First-principles data

Within r2SCAN with HSE06 band edges, Cl on O's site in Li2Ti6O13 in C2/m (site 4i at 0.16 0 0.9, in the growth that favours it most) (remark: further charges may be stable) is found to have a formation energy with the Fermi level at midgap of 0.21 eV.
Within r2SCAN with HSE06 band edges, a substitutional magnesium impurity at the gallium site (Mg_Ga) in β-sodium gallate (in the growth that favours it most) (remark: further charges may be stable) is found to have a formation energy with the Fermi level at midgap of 1.16 eV.
A substitutional lanthanum impurity at the barium site (La_Ba) in dibarium trisilicate in P21/c (site 4e at 0.08 0.23 0.11, in the growth that favours it most) was studied in r2SCAN with HSE06 band edges (remark: further charges may be stable), where its formation energy with the Fermi level at midgap equals -0.47 eV.
Antisite zirconium on the tungsten sublattice (Zr_W) in Fr2ZrW3O12 in C2 (site 4c at 0.25 0.73 0.98, in the growth that favours it most) was studied in r2SCAN with HSE06 band edges, where its formation energy with the Fermi level at midgap equals 1.66 eV.
A substitutional phosphorus impurity at the silicon site (P_Si) in modified spinel magnesium orthosilicate (in the growth that favours it most) was studied in r2SCAN with HSE06 band edges, where its formation energy with the Fermi level at midgap equals 0.69 eV.
Within r2SCAN+rVV10 with HSE06 band edges, interstitial cadmium (Cd_i) in ordered Mg0.25Cd0.75Te in P-43m (in the growth that favours it most) (remark: further charges may be stable) is found to have a formation energy with the Fermi level at midgap of 0.98 eV.
Within r2SCAN with HSE06 band edges, a substitutional fluorine impurity at the oxygen site (F_O) in rubidium tungstate in C2/m (site 4i at 0.41 0 0.65, in the growth that favours it most) is found to have a formation energy with the Fermi level at midgap of 0.69 eV.
Within r2SCAN with HSE06 band edges, Pr on Cd's site in Cd2BeO3 in Cmc21 (in the growth that favours it most) (remark: further charges may be stable) is found to have a formation energy with the Fermi level at midgap of -0.66 eV.
Within r2SCAN with HSE06 band edges, a substitutional zirconium impurity at the lanthanum site (Zr_La) in lanthanum oxytelluride in I4/mmm (in the growth that favours it most) is found to have a formation energy with the Fermi level at midgap of 0.28 eV.
Within r2SCAN with HSE06 band edges, W on Sn's site in rutile SnO2 in P42/mnm (in the growth that favours it most) (remark: further charges may be stable) is found to have a formation energy with the Fermi level at midgap of -1.88 eV.
A substitutional chlorine impurity at the oxygen site (Cl_O) in β-silver metavanadate in Cm (site 2a at 0.43 0 0.85, in equilibrium with the phases into which the crystal would decompose) was studied in r2SCAN with HSE06 band edges (remark: further charges may be stable), where its formation energy with the Fermi level at midgap equals 1.10 eV.
Within r2SCAN with HSE06 band edges, a substitutional niobium impurity at the zirconium site (Nb_Zr) in Bi2PdZrO6 in C2 (in the growth that favours it most) (remark: further charges may be stable) is found to have a formation energy with the Fermi level at midgap of -0.01 eV.